1. rocksalt tantalum(IV) carbide in Fm-3m, no. 225, (100) slab, sites: 1: RPA, on RPBE's structures hydrogen adsorption energy in the random phase approximation 0.08 eV
2. CrB-type tantalum monoboride, (010) slab: r²SCAN surface energy 3.38 J m-2
3. tetragonal Al2ZnGeN4 in I-42m, no. 121: r²SCAN cell volume per atom 10.9 A^3/atom
4. Ti2Mo4Si5 in Ibam: r²SCAN density 6.48 g cm⁻³, ΔE vs. competing phases 4 meV per atom, cohesive energy 5.59 eV atom⁻¹, total DOS at the Fermi energy 0.56 per eV per atom
5. OsSbS in P21/c: HSE computed minimum direct energy gap 2.04 eV [observed: band gap 1.2 eV (thermal gap, from data above 700 K, resistivity vs temperature)]
6. Be2Sn2AsP3 in C2, interstitial Co: the study of a defect (r²SCAN, against HSE06's band edges) mid-gap defect formation energy in the most favourable chemical-potential limit 2.55 eV, midgap interstitial formation energy E_form relative to the elemental phase 1.97 eV
7. orthorhombic Al7Fe5Y in Imm2, no. 44: r²SCAN net magnetic moment μ 0.81 μB/atom [observed: Al7Fe5Y (I4/mmm): saturation moment per atom 0.446 μB (iron magnetization per formula unit)]
8. monoclinic ZrMo2O8 (zirconium(IV) molybdate) in C2/m, no. 12, antisite molybdenum on the zirconium sublattice: the study of a defect in HSE06 (with r²SCAN+rVV10's lattice and size correction) donor level below the CBM (HSE06) 1.51 eV, defect acceptor ionization energy EA − EV calculated with HSE06 3.35 eV, HSE06 depth of the defect's deepest level from the nearer band edge 1.99 eV